| Compound | Case | Functional | Remark | Result |
|---|---|---|---|---|
| Si(100)-(2×1) with two H atoms per dimer, one at each end | surface Si atom (bonded to H and 2 Si, and to Cl of the adsorbate; level with the adsorbate-free surface's top heavy atom) beside reacted InCl3 (inserted into a surface Si-Si bond), adsorbate coverage of 0.85 per nm² | r2SCAN ΔSCF on r2SCAN+rVV10 geometries | its lab check passed, but had no case like this; other products may be lower | core-level Si 2p3/2 binding energy (from the vacuum level of the adsorbate-free surface, calibrated to one measured line) 105.16 eV; core-level Si 2p3/2 binding-energy shift (relative to the substrate's own line) 1.32 eV; initial-state part of the Si 2p3/2 shift (relative to the substrate's own line) 0.90 eV; final-state (screening) part of the Si 2p3/2 shift (relative to the substrate's own line) 0.42 eV |
| amorphous SiO2 surface at a coverage of 4.1 OH per nm² | surface Si atom (bonded to 3 O, and to F of the adsorbate; 1.7 Å below the adsorbate-free surface's top heavy atom) beside reacted XeF2 (split into FXe (on O) and F (on Si)), adsorbate coverage of 0.69 per nm² | PBEsol ΔSCF on r2SCAN+rVV10 geometries | its lab check passed, but had no case like this; one small patch, and a learned potential made the glass; the surface is metastable, as it has a lower form; other products may be lower | core-level Si 2p3/2 binding energy (from the vacuum level of the adsorbate-free surface, calibrated to one measured line) 109.20 eV; core-level Si 2p3/2 binding-energy shift (relative to the substrate's own line) 0.61 eV |
| bare NiSi(010), in the setting Pnma, whose b is the shortest axis | surface Si atom (bonded to H, 4 Ni and Si; 0.1 Å above the adsorbate-free surface's top heavy atom; one of 2 alike) beside reacted H2Se (split into Se (on Ni and Si) and 2 × H (on Si)), coverage 0.89 per nm² | RPBE ΔSCF on r2SCAN+rVV10 geometries | its lab check passed, but had no case like this; the thin slab distorts; the surface is metastable, as it has a lower form; other products may be lower | core-level Si 2p3/2 binding energy (from the Fermi level, calibrated to one measured line) 99.21 eV; core-level Si 2p3/2 binding-energy shift (relative to the substrate's own line) -0.47 eV |